thulium bismuth telluride TmBiTe3 (P21/m) by HSE06 (remark: 4f levels left out) => calculated least direct gap 1.79 eV
MnAsSe3 (C2/m) by HSE06 => calculated least direct gap 1.74 eV, calculated band gap with spin-orbit coupling 1.54 eV